Computed values

r2SCAN gives an O atom (bonded to 2 In and 2 Zn; 3.09 Å from the defect) at an O vacancy (charge +2; the missing O was bonded to 2 In and 2 Zn; nearest metals Zn at 2.2 Å, In at 2.3 Å, In at 2.4 Å, Zn at 2.5 Å and Zn at 3.4 Å) in amorphous form of InGaZnO₄ (remark: not checked against measurements; a learned potential made the glass; without the cell's charged background, about 0.2 eV higher per unit of positive charge; with the core hole its sign may differ) an initial-state O 1s binding-energy shift (relative to its element's mean in the defect-free film) of -0.16 eV and an initial-state O 1s binding-energy shift (relative to the same atom without the defect) of 0.30 eV.